{"formula": "Ge₂InLa₂Pt₂Sn", "sg": "Amm2", "xc": "r2SCAN", "magnetic moment per atom [μ_B/atom]": 0.00}
{"formula": "Al₅Ga₂V₃Zn₂", "sg": "I4/mmm", "xc": "r2SCAN", "remark": "the magnetic order is undecided", "magnetic moment per atom [μ_B/atom]": 0.17}
{"formula": "GdHCl", "sg": "R-3m", "xc": "r2SCAN+rVV10", "magnetic moment per atom [μ_B/atom]": 0.00}
{"formula": "CdP₁₄Pb", "sg": "Pnma", "xc": "r2SCAN", "magnetic moment per atom [μ_B/atom]": 0.00}
{"formula": "Al₄As₄Mg", "sg": "P3̄m1", "xc": "r2SCAN", "magnetic moment per atom [μ_B/atom]": 0.00}
{"formula": "Rb3TaS4", "sg": "I-43m", "xc": "r2SCAN+rVV10", "magnetic moment per atom [μ_B/atom]": 0.00}
{"formula": "BeS₇W₂", "sg": "C2", "xc": "r2SCAN+rVV10", "magnetic moment per atom [μ_B/atom]": 0.00}
{"formula": "TiNiSi-type LaPtSn", "sg": "Pnma", "xc": "r2SCAN+rVV10", "magnetic moment per atom [μ_B/atom]": 0.00}
{"formula": "lithium hydroxide", "sg": "P4/nmm", "xc": "r2SCAN", "magnetic moment per atom [μ_B/atom]": 0.00}
{"formula": "B2 LuIr", "sg": "Pm-3m", "xc": "r2SCAN", "magnetic moment per atom [μ_B/atom]": 0.00}
{"formula": "Cl₁₂Fe₁₂HgO₁₃", "sg": "Pm", "xc": "r2SCAN+U", "magnetic moment per atom [μ_B/atom]": 0.00}
{"formula": "AuScSe₂", "sg": "P6₃/mmc", "xc": "r2SCAN+rVV10", "magnetic moment per atom [μ_B/atom]": 0.00}
{"formula": "B₂Ir₂La", "sg": "Fddd", "xc": "r2SCAN", "magnetic moment per atom [μ_B/atom]": 0.00}
{"formula": "stibioclaudetite (AsO₃Sb)", "xc": "rev-vdW-DF2", "magnetic moment per atom [μ_B/atom]": 0.00}
{"formula": "ClIN₂Th₂", "sg": "P4mm", "xc": "r2SCAN+rVV10", "magnetic moment per atom [μ_B/atom]": 0.00}
{"formula": "Ca₅Se₈Y₂", "sg": "Immm", "xc": "r2SCAN", "magnetic moment per atom [μ_B/atom]": 0.00}
{"formula": "lithium yttrium bromide", "sg": "C2/m", "xc": "r2SCAN+rVV10", "magnetic moment per atom [μ_B/atom]": 0.00}
{"formula": "AsNpSe", "sg": "P2₁/m", "xc": "r2SCAN", "magnetic moment per atom [μ_B/atom]": 0.00}
{"formula": "Ni2ZnGe", "sg": "P21", "xc": "PBE", "magnetic moment per atom [μ_B/atom]": 0.00}
{"formula": "tetragonal cesium perrhenate", "sg": "I4₁/a", "xc": "r2SCAN", "magnetic moment per atom [μ_B/atom]": 0.00}
{"formula": "AlInO₂", "sg": "I4̄2d", "xc": "HSE06", "magnetic moment per atom [μ_B/atom]": 0.00}
{"formula": "CaPt₃S₄", "sg": "Pm3̄n", "xc": "r2SCAN+rVV10", "magnetic moment per atom [μ_B/atom]": 0.00}
{"formula": "AuBaP", "sg": "P6₃/mmc", "xc": "r2SCAN+rVV10", "magnetic moment per atom [μ_B/atom]": 0.00}
{"formula": "Cs₄H₂Mo₃O₁₂", "sg": "Fdd2", "xc": "r2SCAN", "magnetic moment per atom [μ_B/atom]": 0.00}